DFT results

[r²SCAN+D4] Ba4Cu2O3S3 (Cm): volume = 21.6 Å^3/atom
[r2SCAN] Ge2 O8 Si1 Sn1 (C2/m), -1% equibiaxial strain in (001): CBM effective mass = 0.29 m₀
[HSE06] Pb2ZrTiS6 (Amm2): calculated band gap = 1.30 eV
[GFN1-xTB (tight binding)] Co1 Ni3 Si8 (P4/mmm): volume = 14.5 Å^3/atom
[PBE+D3(BJ)] Al1 As3 Ga2 (P3m1): volume = 23.1 Å^3/atom
[LDA] Pb2ZrTiO6 (Amm2), +2% uniaxial strain along [010]: CBM effective mass = 0.31 m₀
[r²SCAN+D4] Ga2SeS (P-6m2): bulk modulus B0 = 33 GPa
[PET-OMat-S (machine-learned potential)] Eu1 In2 Si2 (P4mm): stiffness matrix element C11 = 66.90 GPa, stiffness matrix element C12 = 21.18 GPa, stiffness matrix element C13 = 21.68 GPa, stiffness matrix element C33 = 53.73 GPa, stiffness matrix element C44 = -6.42 GPa
[MACE-MPA-0 (machine-learned potential)] In4 N5 Y1 (C2/m) (remark: without LO-TO splitting): ω_max(Γ) = 505 1/cm
[PBEsol] Se2 Sn1 (I-42d), cell parameters taken from SnS2: mean nearest-neighbor separation = 2.536 Å, average Se-site bond length (2 nearest neighbors) = 2.536 Å
[PBE+D3(BJ)] Pt1 S1 Se1 (P-3m1), P-3m1 configuration, 25% heteroatomic pairs: volume = 18.5 Å^3/atom
[revTPSS] Al3 As1 P2 (P3m1): volume = 21.4 Å^3/atom
[PBEsol] Al1 N4 Sc1 Y2 (R3m): stiffness matrix element C33 = 396.1 GPa, stiffness matrix element C44 = 122.2 GPa
[PBE] rhombohedral Bi (R-3m), sheared by +1.5% between the [0001] and [11-20] axes: mean nearest-neighbor separation = 3.099 Å, shortest Bi nearest-neighbour distance = 3.099 Å, longest center-to-vertex distance in the Bi coordination polyhedron = 3.120 Å
[MACE-MPA-0 (machine-learned potential)] Sn4Ge9Si3 (Cm): heat of formation = 0.07 eV/atom
[PBE] Ag2 K2 Se1 Te1 (P4mm): calculated band gap = 0.58 eV